DFT results

According to rev-vdW-DF2, Rh(CH$_{2}$CHCH$_{2}$)(CH$_{2}$CHCH) on the (100) surface of rhodium has a shortest adsorbate-surface Rh-Rh bond length of 2.53 Å, a closest C(ads)–Rh(surf) contact of 2.03 Å, a r$_{max}$(Rh–C), adsorbate-internal bonds of 2.08 Å and a longest intra-adsorbate C-C bond length of 1.47 Å.